Simulation summary

Formula & Space group & System & expt. & Theory & Result \\
\hline
ScMg$_{2}$Al & #47 & - & - & DFT (r2SCAN) & bulk modulus B 59 GPa \\
Ag$_{2}$GaBSe$_{4}$ & #82 & - & - & hybrid DFT (HSE06) & calculated band gap 1.99 eV \\
Sr$_{2}$BiRuO$_{6}$ & #12 & - & - & PBEsol+DMFT at 600 K, paramagnetic & instantaneous on-site magnetic moment m$_{inst}$ (DMFT) 2.773 μB; long-time local moment from DMFT 2.47 μB; calculated paramagnetic-phase band gap from dynamical mean-field theory 0.8 eV \\
V5Si3N & P63/mcm & (0001) surface & - & DFT (r2SCAN) & work function Φ 3.73 eV \\
SrPd$_{2}$In (201) surface & #62 & - & - & DFT (r2SCAN) & γ$_{surf}$ 0.84 J m-2 \\
defect chalcopyrite HgGa$_{2}$Te$_{4}$ & - & - & - & r²SCAN+rVV10 & magnetic moment 0.00 μB/atom \\
Cs2TeS4 & C2/m & (100) surface & - & r²SCAN+rVV10 & γ$_{surf}$ 0.28 J m-2 \\
B2 MnNi & - & - & - & DFT (r2SCAN) & bulk modulus B 152 GPa \\
galaxite (MnAl$_{2}$O$_{4}$) & - & - & - & SCAN & cell volume per atom 9.8 A^3/atom \\
Sc$_{2}$TiO$_{5}$ & #36 & - & - & evGW0 & calculated band gap 6.02 eV \\
soluble anhydrite (CaSO$_{4}$) & #180 & - & CaSO4 (anhydrite, Cmcm): bulk modulus 54 GPa & DFT (r2SCAN) & bulk modulus B 66 GPa \\
BaTiOF4 & Pbcm, #57 & - & - & derived from G₀W₀@HSE06 & E$_{g}$(G0W0) − E$_{g}$(HSE06) 1.45 eV \\
Tl3S2 & Pm & - & - & r²SCAN+rVV10 & bulk modulus B 23 GPa \\
PrFe$_{2}$B$_{2}$ & #139 & U: 5, valence: 3 & - & r²SCAN+U, with Pr³⁺ and U = 5 eV & position of the highest occupied 4f level (r2SCAN+U) -4.0 eV; lowest empty 4f level in r2SCAN+U 2.0 eV \\
DyCoGa5 & P4/mmm & - & - & DFT (r2SCAN) & ΔH$_{f}$ -0.46 eV atom⁻¹ \\
TiCu$_{2}$P (001) surface & #141 & - & - & DFT (r2SCAN) & γ$_{surf}$ 1.42 J m-2 \\
Sr$_{3}$Ga(BO$_{3}$)$_{3}$ & #148 & - & - & DFT (r2SCAN) & calculated band gap 5.09 eV \\
Ni2In-type Rb$_{2}$S & #194 & - & - & diffusion Monte Carlo on cohesion (with LDA's fixed nodes, against r²SCAN) & diffusion Monte Carlo correction to the cohesive energy 0.04 eV atom⁻¹ \\
Ti2Sn3O10 & Cmm2 & - & - & hybrid DFT (HSE06) & ΔH$_{f}$ -2.26 eV atom⁻¹ \\
VMn$_{2}$NiP$_{2}$ & #26 & - & - & PBEsol+DMFT at 600 K with a fixed double counting & relative DMFT spectral weight of the magnetic ions at the poorer gap edge (taken as 0 for no gap or a gap set by a wide band) 0.00 % \\
NaBaPS$_{4}$ & #11 & - & - & r²SCAN+rVV10 & cell volume per atom 26.3 A^3/atom \\
Ba$_{3}$Si$_{6}$O$_{9}$N$_{4}$ & #143 & - & - & derived from diffusion Monte Carlo on cohesion (with LDA's fixed nodes) and from the RPA on formation and cohesion (on r²SCAN's orbitals) & RPA underbinding in the cohesive energy 0.27 eV atom⁻¹ \\
Ca$_{3}$MgTe$_{4}$ (010) surface & #65 & - & - & DFT (r2SCAN) & γ$_{surf}$ 0.33 J m-2 \\
ScHBr$_{2}$ & #194 & - & - & DFT (r2SCAN) & bulk modulus B 24 GPa \\
ZrCu5 & F-43m & - & - & derived from ABINIT (r²SCAN) and from the RPA on formation and cohesion (on r²SCAN's orbitals) & absolute difference between the RPA and DFT formation energies 0.018 eV atom⁻¹ \\
MnCo4Sn6 & Cm & - & - & DFT (r2SCAN) & cell volume per atom 18.2 A^3/atom \\
AlAsO$_{4}$ (100) surface & #109 & - & - & DFT (r2SCAN) & γ$_{surf}$ 1.05 J m-2 \\
CaY2Te2Se2 & P2/m & - & - & hybrid DFT (HSE06) & calculated minimum vertical gap between the valence and conduction bands 1.77 eV \\
CaSeO$_{4}$ & #88 & - & - & r²SCAN+rVV10 & bulk modulus B 94 GPa \\
Na2O2 & Immm & - & - & hybrid DFT (HSE06) & calculated minimum vertical gap between the valence and conduction bands 4.20 eV \\
BaNi$_{8}$As$_{4}$ (110) surface & #87 & without spin polarization & - & DFT (r2SCAN) & γ$_{surf}$ 1.13 J m-2 \\
Ba$_{2}$Ti$_{11}$O$_{24}$ & #1 & - & - & r²SCAN+U & rigidity modulus 52 GPa; modulus of elasticity in tension 138 GPa \\